Calculated properties

| Formula | Symmetry | Functional | Result |
|---|---|---|---|
| tetragonal ordered Ga0.2Al0.8N | #82 | TPSSh | theoretical band gap 4.14 eV |
| tetragonal WPtAu intermetallic | #107 | MACE-MPA-0 (machine-learned potential) | lowest optical phonon at the zone centre (negative if imaginary) 70.28 cm⁻¹ |